{"compound": "Y2LuScO6", "space_group": "P-6m2", "system": "Cl substituting for O (next to 3 Lu), 1 in 18", "method": "WC", "remark": "doubtful: it includes the strain energy of another functional's geometry", "energy of substitution [eV]": 5.68}